Simulation summary

Al2 As1 Ga1 N2 (Imm2) / DFT (PBE) / volume 14 Å³/atom
hcp Pd (P63/mmc), at 4.5 GPa / LDA (VWN) / density of states within about 0.2 eV of the Fermi level 2.368 states/eV per atom / mean Fermi velocity 2.346 10⁵ m/s
Mo1 Se4 W1, two-dimensional structure / DFT (PBE) / electron affinity 3.8 eV
Cr1 Cu1 K4 S4 (I222) / PET-OMat-S (machine-learned potential) / bulk modulus 26 GPa